A Cd-on-Ga substitution (5-fold site) in Ga₆NiCa in P4/mmm (1 of 24 replaced) was studied in LDA (VWN) (remark: doubtful: the average over energy may be far from the value at the Fermi level itself, and can even change the other way), where its DOS within ~0.4 eV of EF equals 0.290 states/eV per atom.

A neutral W vacancy in WMoRh2 in Pmm2 (32-atom cell) was studied in HISS, where its DOS within ~0.4 eV of EF equals 0.636 states/eV per atom.

FeBa₃C₄ in P-1 was studied in HSE12, where its DOS within ~0.4 eV of EF equals 0.241 states/eV per atom, its spin polarization ratio near the Fermi energy equals -12.10 % and its highest spin magnetic moment among all atomic sites equals 2.353 μB.

An In-on-Sn substitution in SnTi₃ in Pm-3m (1 of 8 replaced) was studied in DFT (PBEsol), where its DOS within ~0.4 eV of EF equals 1.462 states/eV per atom.

A Ti-on-Bi substitution (site 1 of 2) in Bi₃Se₄ in R-3m (1 of 12 replaced) was studied in r²SCAN+D3(BJ)-ATM, where its DOS within ~0.4 eV of EF equals 0.466 states/eV per atom, its spin polarization ratio near the Fermi energy equals 20.56 %, its total spin magnetic moment of the cell equals 1.883 μB and its highest spin magnetic moment among all atomic sites equals 1.338 μB.

Within DFT (PBEsol), a Pt-on-Au substitution (site 1 of 3) in Al₃Au₄La₂Si in P-4m2 (1 of 16 replaced) is found to have a DOS within ~0.4 eV of EF of 0.511 states/eV per atom.

CoMg₁₅ in P-6m2 was studied in AM05, where its DOS within ~0.4 eV of EF equals 0.534 states/eV per atom, its spin polarization ratio near the Fermi energy equals -28.77 % and its highest spin magnetic moment among all atomic sites equals 1.102 μB.

Within DFT (PBEsol), Hf6Ta4AlGaC4 in Cm is found to have a DOS within ~0.4 eV of EF of 0.568 states/eV per atom and a formation energy referenced to the P3m1 phases of Hf₃Ta₂AlC₂ and Hf₃Ta₂GaC₂ of 2.332 meV per atom.

HfPd2In in P4/mmm (under +1.6% of biaxial strain in the (001) plane (on the ordered crystal's own axes)) was studied in rev-vdW-DF2, where its DOS within ~0.4 eV of EF equals 0.538 states/eV per atom.

Within vdW-DF2, ZnLa₂Ge in Fm-3m is found to have a DOS within ~0.4 eV of EF of 0.822 states/eV per atom.

Within DFT (PBEsol), AlCoMoTi in F-43m is found to have a DOS within ~0.4 eV of EF of 1.205 states/eV per atom, a spin polarization ratio near the Fermi energy of 0.89 % and a highest spin magnetic moment among all atomic sites of 1.231 μB.

A neutral missing Au atom in AlAuNiHf in P-3m1 (32-site supercell) was studied in HSE06 hybrid DFT, where its DOS within ~0.4 eV of EF equals 0.348 states/eV per atom.

Within DFT (PBEsol), Ni₂Pd₈Fe in C2/m is found to have a DOS within ~0.4 eV of EF of 1.217 states/eV per atom, a spin polarization ratio near the Fermi energy of -41.30 % and a highest spin magnetic moment among all atomic sites of 3.299 μB.

Zn substituting for Pt (site 1 of 4) in WPt9In2 in P4/mmm (2.78% Zn) was studied in r²SCAN-L, where its DOS within ~0.4 eV of EF equals 0.488 states/eV per atom.

Within r2SCAN meta-GGA, neutral antisite Sn on the Ga sublattice in Sn₂Ga₃PtCa₃ in P31m (27-site supercell) is found to have a DOS within ~0.4 eV of EF of 0.272 states/eV per atom.

Within DFT (PBEsol), Ga substituting for Au (4-fold site) in La2IrAu3Al4 in C222 (1 in 9) (remark: doubtful: the average over energy may be far from the value at the Fermi level itself, and can even change the other way) is found to have a DOS within ~0.4 eV of EF of 0.567 states/eV per atom.